Calculated properties

YSeF (#186); DFT (LDA); formation energy from the elements -2.93 eV/atom
Lu2AuO2 (I4/mmm); hybrid DFT (HSE06) (remark: doubtful: it includes the strain energy of another functional's geometry); formation energy from the elements -2.67 eV/atom
ordered Mg0.4Cd0.4Hg0.2Se (#44); DFT (PBEsol); formation energy from the elements -0.75 eV/atom
Nb3C2 (R-3c); hybrid DFT (HSE06); formation energy from the elements -0.69 eV/atom
Ba4Ga4AlSi3 (I-42m); PBEsol+D3(BJ) (remark: doubtful: it includes the strain energy of another functional's geometry); formation energy from the elements -0.35 eV/atom
Na2Mg2PSb (P4mm); PET-MAD-S 1.6 (machine-learned potential); formation energy from the elements -0.70 eV/atom
CaGeN (#129); SOGGA (remark: doubtful: it includes the strain energy of another functional's geometry); formation energy from the elements -0.76 eV/atom
Ba2ZnCd3Ge4 (C222); vdW-DF3-opt1; formation energy from the elements -0.41 eV/atom
Ti2NbC2Si (#186); N12; formation energy from the elements -0.85 eV/atom
W3MoC4 (Amm2); DFT (LDA); formation energy from the elements -0.23 eV/atom
intermetallic PdAu5 (#65); SevenNet-l3i5 (machine-learned potential); formation energy from the elements -0.05 eV/atom
VCu2Al (Fm-3m); DFT (PBEsol); formation energy from the elements -0.04 eV/atom